Q: What does r2SCAN-D4//ωB97X-D3(BJ) give for dissociative electron ionisation of an isolated RuCl2Br molecule giving neutral RuClBr, Cl⁺ and 2 outgoing electrons (remark: not checked against measurements)?
A: The thermochemical threshold energy at 0 K is 15.90 eV.

Task: estimate the r2SCAN result for SnAuCu (I4/mmm, No. 139).
Answer: lattice constant a 4.1184 Å and lattice constant c 12.7925 Å

Q: What does PBEsol + harmonic transition-state theory on rescaled r2SCAN geometries and vibrations give for interstitial chlorine (Cl_i) diffusion in AlIr (Pm-3m, No. 221) (p(HCl) = p(H2) = 1 bar, assuming a dilute solution and no compound formation) (remark: not checked against measurements; the real crystal is probably full of vacancies, unlike this ideal one; the small cell strains the interstitial, raising its energy; the small cell strains the saddle, raising its energy)?
A: The log10 of the permeability in atoms/(m s) (100 °C) is -109.0, the log10 of the permeability in atoms/(m s) (400 °C) is -52.7 and the log10 of the permeability in atoms/(m s) (800 °C) is -26.6.

Task: estimate the harmonic transition-state theory on rev-vdW-DF2 result for the reaction Ni(tmeda)Cl2* → Ni(CH3N(CH2)CH2CH2N(CH3)CH3)Cl2* + H* on Al/Ni-terminated NiAl(110) (tmeda: tetramethylethylenediamine) (remark: this method missed its lab check on barriers; the barrier may be too low, as DFT didn't follow the whole path).
Answer: log10 of the forward rate constant in s⁻¹ (200 °C) -0.1, log10 of the forward rate constant in s⁻¹ (300 °C) 2.1, log10 of the forward rate constant in s⁻¹ (400 °C) 3.7, log10 of the backward rate constant in s⁻¹ (300 °C, per site at unit coverages) -1.2 and log10 of the reaction probability per collision from the gas (300 °C) -0.9